Calculated properties

Compound & Space group & System & Theory & Remark & Result & experiment \\
\hline
Ge7Pb(111) & P-43m & - & r2SCAN & - & surface energy 0.9 J/m² & - \\
alpha-CNb2 & Pnma & - & LDA & - & net magnetic moment 0.0 μB per atom & - \\
Ag2F4Ni(100) & P2_1/c & sites: 1 & the study of adsorption in the RPA (on RPBE's orbitals and r2SCAN's structures) & - & adsorption energy of CO in the RPA -0.17 eV & - \\
NdPd3Si2 & Imma & - & r2SCAN & - & formation energy -0.8 eV per atom & - \\
AgSb3Sn2 & Cc & F at an interstitial site (F_i) & r2SCAN+rVV10 & - & binding energy of one added F atom 3.06 eV; volume that one added F atom takes up -2.5 Å³; change of the cell's net moment with one F atom added 0.00 μB & - \\
MAX-phase CGaTi2(10-10) & - & - & r2SCAN & on (10−10), O next to Ti, H to Ga and Ti & barrier to splitting adsorbed H2O in r2SCAN 0.35 eV; transition-state energy for splitting H2O in r2SCAN -0.545 eV; energy of H2O's fragments side by side in r2SCAN -2.32 eV & - \\
CsNaS & P4/nmm & - & r2SCAN & - & shear modulus 12 GPa; Young's modulus 30 GPa & - \\
La2ScSi2 & P4/mbm & - & r2SCAN & - & formation energy -0.7 eV per atom & - \\
AlNbBr8 & Cmcm & - & r2SCAN+rVV10 & - & net magnetic moment 0.0 μB per atom & - \\
Ge4NaNi6 & R-3m & - & r2SCAN & - & shear modulus 65 GPa; Young's modulus 171 GPa & - \\
ordered Ga0.75Al0.25P & I-42m & - & HSE06 & - & calculated least direct gap 2.30 eV; calculated band gap with spin-orbit coupling 2.25 eV & - \\
Bi2O6Sr(0001) & P-31m & - & r2SCAN+rVV10 & about 1.9 eV more on a face of like energy & semilocal electron affinity 3.97 eV; semilocal ionisation energy 5.74 eV & - \\
MgO6Sr2Te(110) & C2/m & - & r2SCAN+D3 & - & semilocal ionisation energy 4.70 eV; semilocal electron affinity 1.07 eV & - \\
Ga7Al24CrN32 & Cm & (110) surface & r2SCAN & - & surface energy 2.2 J/m² & - \\
Ba5V3O12F & P63/m & - & r2SCAN+rVV10 & - & shear modulus 28 GPa; Young's modulus 75 GPa & - \\
PRuSc & P-62m & - & r2SCAN & - & elongation of the equilibrium shape 1; flatness of the equilibrium shape 1.087; mean surface energy of the equilibrium shape 1.79 J/m²; formation energy of a 5 nm particle -1.077 eV per atom; sphericity of the equilibrium shape 0.93 & - \\
LiS2Tb & R-3m & - & r2SCAN & - & electrons' distance to the next band at their edge 3.58 eV; holes' least distance to the next band, among the states near their edge 0.12 eV; hole mass in the lightest direction 0.41 mₑ; hole mass in the heaviest direction 2.25 mₑ; distance from the holes' edge to the other spin's 0.00 eV; holes' distance to the next band at their edge 0.20 eV & - \\
Al24O48SbSe3Sr16 & F-43m & - & r2SCAN & - & volume 18 Å³ per atom & - \\
Ni2Si2Zn(11-20) & P-3m1 & - & r2SCAN & on (11−20), O next to Ni and Zn, H to Ni and Si & energy of H2O's fragments side by side in r2SCAN -0.40 eV & - \\
Hf2In(112) & I4/mcm & - & r2SCAN & - & work function 4.0 eV & - \\
CdSSe4Zn4 & I-4 & - & r2SCAN+rVV10 & - & formation energy -0.8 eV per atom & - \\
orthorhombic perovskite CaO3Zr & - & - & r2SCAN & - & density 4.62 g/cm³; energy above competing phases -20 meV/atom; cohesive energy 6.85 eV/atom & density 4.621 g/cm³ (perovskite type, X-ray cell volume) \\
Pt2YZn3 & P6/mmm & - & r2SCAN & - & formation energy -0.8 eV per atom & - \\
C2HfTi2 & R-3m & He at an interstitial site (He_i) & r2SCAN & - & binding energy of one added He atom -1.64 eV; volume that one added He atom takes up 4.1 Å³; change of the cell's net moment with one He atom added 4.42 μB & - \\